Computed values

r²SCAN+U gives Y2MnPdO6 (#14) (at a temperature of 600 K) a median mean free path of heat carriers of 13 nm, a median group velocity vg of the heat carriers of 3.1 km/s and a median τph (heat carriers) of 3.5 ps.